r2SCAN+rVV10 predicts that a substrate-free HfO2 film 6 cation layers thick, cut parallel to the (110) plane of the tetragonal P42/nmc crystal (indexed on a 3.6 × 3.6 × 5.2 Å cell, 1×2 cell, bare, held to its symmetry) (remark: not checked against measurements; keeps its phase only while its symmetry is held) has an eff. coordination no., cation layer 1 from the surface, avg. of both faces of 5.4, an eff. coordination no., cation layer 2 from the surface, avg. of both faces of 6.3 and an eff. coordination no., cation layer 3 from the surface, avg. of both faces of 6.8.

r2SCAN+rVV10 gives a free-standing (010) film of 6 cation layers cut from polar orthorhombic (Pca21) ZrO2 (polar axis c, with 1 × (O replaced by NH) on each face per 27 Å² cell) (remark: not checked against measurements) an eff. coordination no., cation layer 1 from the surface, avg. of both faces of 5.0, an eff. coordination no., cation layer 2 from the surface, avg. of both faces of 6.0 and an eff. coordination no., cation layer 3 from the surface, avg. of both faces of 6.8.

r2SCAN+rVV10 predicts that a substrate-free Hf0.5Zr0.5O2 film 8 cation layers thick, cut parallel to the (112) plane of the tetragonal P42/nmc crystal (indexed on a 3.6 × 3.6 × 5.2 Å cell, Hf and Zr in alternate planes, with 3 H2O taken up on each face per 37 Å² cell) (remark: not checked against measurements; it may have no barrier to the lower form; only metastable) has an eff. coordination no., cation layer 1 from the surface, avg. of both faces of 5.9, an eff. coordination no., cation layer 2 from the surface, avg. of both faces of 6.2, an eff. coordination no., cation layer 3 from the surface, avg. of both faces of 6.3 and an eff. coordination no., cation layer 4 from the surface, avg. of both faces of 6.3.